Simulation summary

## Pd2Ta [#71], (010) surface, 7.7 Å thin film
GGA-PBEsol results
electron work function: 4.62 eV